Computed values

| formula | case | functional | remark | isotropic elastic dipole in charge state -1 with the Fermi level at the VBM (positive for lattice expansion) [eV] |
|---|---|---|---|---|
| fluorite calcium fluoride | V_F defect, in its lowest form at each charge | DFT-HSE06 | not checked against measurements | 5.0 |